DFT results

Q: What does DFT-r2SCAN give for La6Pd13Zn4 (Im-3m)?
A: The atomic volume is 19.9 Å3/atom.